Computed values

InGaZnO4 (amorphous, quench rate = 270 K/ps), O atom (bonded to 1 In and 2 Ga; 2.79 Å from the defect) at an O vacancy holding two H (charge +2; as one H on metal and a hydroxyl; the missing O was bonded to 1 In, 1 Ga and 2 Zn; nearest metals Ga at 1.8 Å, In at 2.1 Å, Zn at 2.4 Å, Zn at 2.5 Å and In at 3.5 Å) by HSE06 on r2SCAN geometries (remark: such values missed their lab check; a learned potential made the glass) => quadrupole coupling C_Q of ¹⁷O 5.77 MHz